Calculated properties

- Na2MnI4 (Pbam): r2SCAN+U+rVV10 density 4.30 g/cm³, energy above competing phases 38 meV/atom
- Mn(SeO3)2 (P2_1/c): r2SCAN density 4.08 g/cm³, energy above competing phases -60 meV/atom, cohesive energy 4.01 eV/atom
- Rb2PdSe2 (Immm): r2SCAN+rVV10 density 5.02 g/cm³, energy above competing phases -53 meV/atom, cohesive energy 3.35 eV/atom
- hübnerite (MnWO4): r2SCAN density 7.33 g/cm³, energy above competing phases -90 meV/atom, cohesive energy 6.06 eV/atom [experiment: density 7.1 g/cm³ (huebnerite)]